Simulation summary

t-HfO2 (112) slab in vacuum (P42/nmc, 8 cation layers), orientation given for a 3.6 × 3.6 × 5.2 Å bulk cell, top and bottom each with 1 × (O exchanged for 2 Cl) per 36 Å²; r2SCAN+rVV10 (remark: not checked against measurements; it may have no barrier to the lower form; only metastable); deviation of the cation interplanar spacing d_1,2 from its bulk value (planes indexed from the surface, averaged over the two film surfaces) -6.9 %; deviation of the cation interplanar spacing d_2,3 from its bulk value (planes indexed from the surface, averaged over the two film surfaces) 2.5 %; deviation of the cation interplanar spacing d_3,4 from its bulk value (planes indexed from the surface, averaged over the two film surfaces) 0.7 %; deviation of the cation interplanar spacing d_4,5 from its bulk value (planes indexed from the surface, averaged over the two film surfaces) -0.8 %